DFT results

Formula  Space group  Theory  Result
Co1 Fe10 Pd1  C2/m  r²SCAN  cell volume per atom 12 Å³ per atom
Fe1 Ni1 Se2  Pnnm  GGA-PBEsol  cell volume per atom 15 Å³ per atom
As1 S6 Ta3  P21/m  rev-vdW-DF2  DOS within ~0.4 eV of EF 0.451 states/eV per atom
Ce1 Li2 Zn3  P6/mmm  GGA-PBEsol  D_calc 5.726 g cm⁻³; avg. NN distance rNN 2.685 Å; length of lattice vector a 5.233 Å; c-axis length 4.281 Å; avg. NN distance at the Li site (6 neighbors) 2.620 Å